Task: estimate the r2SCAN result for cubic Na$_3$PSe$_4$ (I$\bar{4}$3m, No. 217).
Answer: net magnetic moment 0.00 μB per atom